First-principles data

Compound, Symmetry, Case, Method, Remark, Bulk elastic modulus [GPa]
cubic Ag3 Zn1, "Pm3̄m, no. 221", -, PET-OMAD-S (machine-learned potential), -, 111
tetragonal Al8 Co1 Cu2 Ti1, "P422, no. 89", -, SevenNet-0 (machine-learned potential), -, 99
Cd4S2SeTe, Pm, -, GGA-PBEsol, -, 52
cubic Al2 Os1 Rh1, "Fm3̄m, no. 225", -, GGA-PBEsol, -, 230
monoclinic As2 Cs1 Ni1 Te7, "C2, no. 5", -, MACE-MPA-0 (machine-learned potential), doubtful: it relaxed to a cell whose proportions differ from the given one's by over 8%, 14
SnSi3, P-4m2, -, vdW-DF-cx, -, 71
cubic Ga3 N4 Y1, "Pm3̄m, no. 221", same cell size and shape as YSc₃N₄, DFT-LDA, -, 132
orthorhombic Nb1 Si4 Ti1, "Amm2, no. 38", -, PET-OMat-S (machine-learned potential), -, 144